Simulation summary

According to r²SCAN+rVV10, InGa3Te4 (indium gallium telluride) (Pm) has a formation energy of -0.4 eV/atom. At the DFT-PBEsol level, Hf5Ge2B8 (P-6m2) shows a formation energy of -0.9 eV/atom. According to DFT-r2SCAN, ZrRhAs (zirconium rhodium arsenide) (P63mc) has a formation energy of -1.1 eV/atom. According to DFT-r2SCAN, ReB2 (rhenium boride) (R-3m) has a formation energy of -0.4 eV/atom.